DFT results

ZnGePAs [Cc], (010) surface, 3.9 Å film | HSE06 hybrid DFT | E_surf 0.59 J/m2
K3BiO4 [P-1, No. 2], (110) surface, 7.6 Å thin film | HSE06 hybrid DFT | computed direct gap E_g,dir 2.820 eV
NbRh2Pt [P4/mmm], Ti substituting for Nb, 1 in 8 | r2SCAN+SOC | DOS within ~0.4 eV of E_F 0.561 states/eV per atom
AlN, nickel atom occupying an aluminum lattice site, site fraction 1/36 | DFT-LDA (remark: doubtful) | computed largest eigenvalue gap in the neighborhood of the Fermi level 2.661 eV [measured: undoped AlN (adamantine, P63mc): band gap 6.2 eV (300 K)]
Sn5Ge4Si [Cm] | r2SCAN+D3(BJ)-ATM (remark: doubtful: it includes the strain energy of another functional's geometry) | E_form 0.05 eV/atom
Fe6Co3Pt4Ni3 [Cmmm, No. 65], gallium atom occupying a cobalt lattice site (next to 8 Fe and 4 Pt), site fraction 1/6 | SevenNet-l3i5 (machine-learned potential) | substitution energy -0.69 eV
La3NPBi [P2_1/m, No. 11], (010) surface, 8.6 Å thin film | HSE06 hybrid DFT (remark: doubtful: it includes the strain energy of another functional's geometry) | E_surf 0.91 J/m2
Ti2Ni3Si4 [P-3m1], Zr substituting for Ti, 1 in 8 | DFT (PBEsol) | DOS within ~0.4 eV of E_F 0.435 states/eV per atom
CeZn2Al2 [I4/mmm, No. 139], (100) surface, 4.2 Å thin film | DFT (PBEsol) (remark: doubtful: the average over energy may be far from the value at the Fermi level itself, and can even change the other way) | DOS within ~0.2 eV of E_F 2.182 states/eV per atom
IrPTe [P21/c] | TPSS | m_e* 0.83 mₑ
Mg5Pt6Al [Immm, No. 71], (001) surface, 12.4 Å thin film | OFR2 | work function φ 4.12 eV
BaIr2In5 [Immm, No. 71], (100) surface, 4.3 Å thin film | HSE06 hybrid DFT | computed band gap 0.00 eV
GaGe2Bi, (110) thin film, about 8 Å thick, with tin in place of the outermost bismuth | HSEsol+SOC | computed band gap 0.00 eV
Mn2PtNi9 [P-3m1, No. 164], (0001) surface, 6.1 Å thin film | DFT (PBEsol) | DOS within ~0.2 eV of E_F 1.325 states/eV per atom | spin polarization near the Fermi level -57.56 % | maximum local spin moment 3.669 μB
D011 NiAl3 | HSE06 hybrid DFT | DOS within ~0.4 eV of E_F 0.234 states/eV per atom
Ta8Nb5 [P-1] | HSE03 | computed band gap 0.00 eV